| crystal | symmetry | system | theory | remark | result | observed |
|---|---|---|---|---|---|---|
| BaGa2In2O7 | R32 | - | r²SCAN | - | cell volume per atom 20.1 Å³/atom | - |
| Al₄NiCo₂ | No. 166 | - | optPBE-vdW | - | cell volume per atom 13.1 Å³/atom | - |
| chalcopyrite InAgS₂ | No. 122 | uniaxially strained by -1% along [110] | HSE | - | cell length a 5.880 angstrom; cell parameter along the c axis 11.44 angstrom; crystallographic density Dx 4.818 g/cm³; average nearest-neighbour interatomic distance 2.498 angstrom; minimum first-shell coordination distance d_min of S 2.474 angstrom; maximum first-shell bond length around sulfur 2.575 angstrom | unstrained InAgS2 (chalcopyrite, I-42d): a = 5.828, c = 11.19 Å (298 K, low-temperature form), density = 5 g/cm³ (low-temperature form) |
| ReWNb₂S₈ | No. 38 | - | HSE | doubtful: it includes the strain energy of another functional's geometry | E_form -0.96 eV/atom | - |
| CO₂ | No. 136 | 4 GPa | DD-r²SCANH | - | calculated direct band gap 12.35 eV | - |
| C2H6Zn | P21/c | at 2 GPa | HSE12 | - | calculated direct band gap 6.038 eV | - |
| AlGaIn₅N₇ | No. 160 | uniaxially strained by -0.5% along [0001] | HSE | - | calculated direct band gap 1.710 eV | - |
| Na2AlF6 | P-3m1 | at 15 GPa | GGA-PBEsol | - | cell volume per atom 9.3 Å³/atom | - |
| ZnRb₂GeSe₄ | No. 132 | - | BEEF-vdW | - | energy relative to the I4̄2m ordering 130.0 meV per atom | - |
| CTe2 | P42/mnm | at 0.5 GPa | rVV10 | doubtful: it relaxed to a cell whose proportions differ from the given one's by over 8% | me* 0.49 mₑ | - |
| Cu₂Co₃ | No. 166 | - | HSE | - | density of electronic states g(E) within roughly 0.2 eV on either side of the Fermi level 0.337 states/eV per atom; DOS spin polarization near EF -37.49 %; maximum local spin moment 2.094 Bohr magnetons | - |
| rhombohedral Bi₂Se₃ | - | uniaxially strained by +3% along [11̄00] | HSE06+D3 | - | cell length a 4.220 angstrom; cell parameter along the c axis 29.18 angstrom; crystallographic density Dx 7.387 g/cm³; average nearest-neighbour interatomic distance 2.887 angstrom; minimum first-shell coordination distance d_min of Bi 2.840 angstrom; maximum first-shell bond length around bismuth 3.082 angstrom | unstrained Bi2Se3 (R-3m): density = 7.51 g/cm³ (298 K); unstrained Bi2Se3 (tetradymite-type, R-3m): a = 4.136, c = 28.615 Å |
| Ni3AuAl2 | P6/mmm | - | r²SCAN | - | crystallographic density Dx 8.190 g/cm³; average nearest-neighbour interatomic distance 2.457 angstrom; cell length a 5.048 angstrom; cell parameter along the c axis 3.923 angstrom; ⟨d⟩ from the Al site to its 9 NNs 2.601 angstrom | - |
| AlGa₆PSb₆ | No. 44 | -2% (001) biaxial strain | GGA-PBEsol | doubtful: the gap is so narrow that the bands may be inverted | hole conductivity effective mass (directional harmonic mean) 0.172 mₑ | - |
| BaSrSi4 | P2/m | - | LDA | doubtful: it includes the strain energy of another functional's geometry | E_form -0.48 eV/atom | - |
| CmPd₃ | No. 221 | uniaxial ε_[110] = +3%, ε⊥ = 0 | HSE | - | magnetization M 0.00 μB/atom | - |
| LaCuAl4Ge2 | R-3m | - | HSE | - | density of electronic states g(E) within roughly 0.2 eV on either side of the Fermi level 0.159 states/eV per atom | - |
| Nb8Cu | I4/mmm | - | HISS | - | cell volume per atom 17.3 Å³/atom | - |
| Ga₄InSb₅ | No. 44 | - | GGA-PBEsol | - | E_form -0.12 eV/atom | - |
| Y₈Te₃ | No. 12 | +1% (100) biaxial strain | GGA-PBEsol | - | cell volume per atom 29.0 Å³/atom | - |
| Sn₄LaSr | No. 10 | - | r²SCAN | - | cell volume per atom 31.8 Å³/atom | - |
| SrMgHg2In2 | P-3m1 | - | PET-OMat-S (machine-learned potential) | without LO-TO splitting | highest optical phonon frequency at Γ 145 1/cm | - |
| fergusonite NbLuO₄ | - | fixed DyNbO₄ cell | HSE | - | calculated E_gap 5.30 eV | - |
| Ru₃MoSi₂ | No. 123 | - | HSE12 | - | density of electronic states g(E) within roughly 0.2 eV on either side of the Fermi level 0.216 states/eV per atom | - |